First-principles data

SnO2:W (P42/mnm, 4.17% of the Sn sublattice, [W] = 1.1×10²¹ cm⁻³), periodic array of neutral dopants, at the undoped r2SCAN lattice, no spin-orbit coupling
functional: HSE06 on r2SCAN geometries
remark: not checked against measurements; dopant states pin the Fermi level, so the carrier count is an estimate
mean energy of the second-lowest minority-spin W d level in the conduction band (above the valence band edge): 5.69 eV
bottom of the second-lowest minority-spin W d level in the conduction band (above the valence band edge): 5.55 eV
top of the second-lowest minority-spin W d level in the conduction band (above the valence band edge): 5.75 eV
filling of the second-lowest minority-spin W d level in the conduction band: 0.0 %
share on W of the second-lowest minority-spin W d level in the conduction band: 69 %